Calculations on a hexagonal AlGdPd(10-10) slab (film 6.2 angstroms in thickness) with DFT (PBEsol) yield a net spin moment of 2.35 μB/atom.

With r2SCAN meta-GGA, we obtain for ordered Ni3In0.5Al0.5 [P4/mmm] a calculated energy gap of 0.00 eV.

With HSE06 hybrid DFT, we obtain for Br substituting for Se (site 4 of 4) in KLaGeSe4 [P21] (1 in 16) (remark: doubtful: it includes the strain energy of another functional's geometry) a ΔE_sub of 0.78 eV.

With HSEsol, we obtain for a free-standing 2D crystal of PtS6SnTi [Cm] (number of layers: 1) a valence band maximum below the vacuum level of 6.76 eV.

With DFT-LDA, we obtain for a LiMgPdSn(1 1 0) slab [F-43m] (film 9.1 angstroms in thickness) a workfunction of 3.77 eV.

Calculations on Ga4MgSr [P6/mmm] with r2SCAN meta-GGA yield a DOS within ~0.2 eV of E_F of 0.419 states/eV per atom.

With HISS, we obtain for a Ba6FO5(0 1 0) slab [C2/m] (film 17.4 angstroms in thickness) a DOS within ~0.2 eV of E_F of 0.257 states/eV per atom.

Calculations on a Cu3La2O6Y(1 1 0) slab [C2/m] (film 3.6 angstroms in thickness) with DFT (PBEsol) yield a specific surface energy of 0.76 J/m2.

Calculations on alpha-IrV with r2SCAN meta-GGA yield a DOS within ~0.4 eV of E_F of 0.627 states/eV per atom.

With SG4, we obtain for Ge_{Si}^{0} (site 2 of 4) in ordered Sn0.25Si0.25Ge0.5 [Cm] (32-atom supercell, referenced to the pure elements) (remark: doubtful: it includes the strain energy of another functional's geometry) an E_form of -0.08 eV.

Calculations on C2CsN5 [C2/c] with AM05 yield a calculated maximum bandgap in the neighbourhood of the Fermi energy of 4.375 eV and a calculated electronic gap between occupied and empty levels of 4.375 eV.

Calculations on a Cd2Se3Zn(11-20) slab [P3m1] (film 8.4 angstroms in thickness) with PBEsol+D3 yield a valence band maximum below the vacuum level of 5.73 eV.

With r2SCAN meta-GGA, we obtain for a Co3CsO6(0 1 0) slab [C2/m] (film 8.4 angstroms in thickness) a highest spin magnetic moment among all atomic sites of 2.055 Bohr magnetons.

With DFT-LDA, we obtain for PtRu [R-3m] a DOS within ~0.2 eV of E_F of 1.416 states/eV per atom and an average electron speed at the Fermi level of 4.322 10⁵ m/s.

With HISS, we obtain for Pu_{U} in BaK4O12U3 [Im-3m] (1 in every 6 substituted) a calculated electronic gap between occupied and empty levels of 3.869 eV, a net spin magnetic moment per cell of 2 Bohr magnetons and a highest spin magnetic moment among all atomic sites of 1.755 Bohr magnetons.

Calculations on an Al2FeRh(1 1 0) slab [P4/mmm] (film 8.2 angstroms in thickness) with BEEF-vdW (remark: doubtful: it includes the strain energy of another functional's geometry) yield a specific surface energy of 2.21 J/m2.